DFT results

Crystal & System & Method & Remark & Result \\
\hline
H-terminated Si(110) (apart from the reaction site) & band of the O-H stretch of OH bonded to Si (one mode per cell) at the reacting site after the step H2O(g) → OH* + H* (at two bonded surface atoms (bare Si and bare Si)), computational cell 1.3 nm² in area & rev-vdW-DF2 & not checked against measurements; the product may have lower forms & per-cell infrared absorption intensity for light polarized normal to the surface 0.3 km/mol \\
low-cristobalite SiO$_2$(101) (single-silanol coverage: 4.9 nm⁻²) & band of the symmetric N-C stretch of CH3 bonded to N (3 modes per cell) at the reacting site after the step Mg-O-H* + Hf(NMe2)4 → Mg-O-Hf(NMe2)3* + HNMe2 (earlier: MgCp2 binds at O-H and loses Cp as CpH, then H2O replaces the grafted group's Cp with OH, releasing CpH), computational cell 1.6 nm² in area & DFT (PBEsol) & not checked against measurements; the product may have lower forms; rough, from few k-points & IR intensity per cell summed over both in-plane directions 280 km/mol \\
pristine Ru(0001) slab & band of the C-H stretch of CH bonded to two C and Ru (the higher in wavenumber of 2 such; 3 modes per cell) at the reacting site after the step aniline → NHPh* + H* (aniline dissociates at a bond to H), computational cell 1.0 nm² in area & DFT (PBEsol) & not checked against measurements; the product may have lower forms & per-cell infrared absorption intensity for light polarized normal to the surface 0.4 km/mol \\
amorphous InGaZnO$_4$ with a surface OH density of 6.9 nm⁻² & band of the O-H stretch of OH bonded to Ga (one mode per cell) at the reacting site before the step O-H* + MoO2Cl2 → O-MoO2Cl* + HCl, computational cell 1.2 nm² in area & rev-vdW-DF2 & not checked against measurements; one small patch, and a learned potential made the glass & per-cell infrared absorption intensity for light polarized normal to the surface 3.6 km/mol \\